[DFT (LDA)] Ir₂SbAsS₂ [No. 4], (001) face, 5.9 Å thick layer: EA = 4.74 eV
[SevenNet-l3i5 (machine-learned potential)] Hf₃Si₃N₈ [No. 174]: ΔHf = -1.21 eV atom⁻¹
[r2SCAN+D4] cadmium monoxide (CdO) [No. 216], (110) face, 9.1 Å thick layer: VBM depth below vacuum = 5.87 eV
[DFT-PBEsol] Ga₂Al₃As₄Sb [No. 160], (11-20) face, 6.1 Å thick layer: mean nearest-neighbour (NN) spacing = 2.470 Å, film thickness (nucleus to nucleus) = 4.980 Å, closest atom–atom distance = 2.429 Å
[DFT-PBEsol] Ta₂WSi₆ [No. 21], Sn incorporated on the Si sublattice (next to 9 Si, 2 Ta and 3 W), 4.17% Sn-doped: DOS within ~0.4 eV of EF = 0.284 states/eV per atom
[DFT-PBE] GaSb [I-4m2], (100) surface, 16.6 Å film: electron work function = 4.23 eV [experiment: GaSb (F-43m): work function = 4 eV (single crystal, (100) face, p-type)]
[DFT-PBEsol] Y₆ScGaN₈ [No. 12]: B0 = 174 GPa
[vdW-DF-cx] CaMgS₂ [No. 166], (11-20) face, 7.7 Å thick layer: VBM depth below vacuum = 4.85 eV